First-principles data

Calculations on the initial uptake of MoCl5 after the inhibitor C6H6 (100 Pa; a layer with a one-molecule gap in each cell wherever it stays) on clean molybdenum (110) versus OH-terminated amorphous SiO<sub>2</sub> (4.1 OH/nm²) (10 Pa precursor partial pressure) with transition-state theory on optB88-vdW//r2SCAN+rVV10 (no better than guessing on published processes) (remark: r2SCAN+rVV10 missed its lab check on sticking probabilities; first steps on ideal surfaces, not a film's selectivity; one patch of a glass that a learned potential made; the slab has a lower form; this approach missed its lab check on selectivity; uptake on Mo(110) may be too high; uptake on SiO2 may be too low) yield a log10 of the uptake rate on Mo(110) over that on SiO2 (250 °C) of 0.0, a log10 of the uptake rate on Mo(110) over that on SiO2 (400 °C) of 0.4 and a log10 of the uptake rate on Mo(110) over that on SiO2 (550 °C) of 1.0.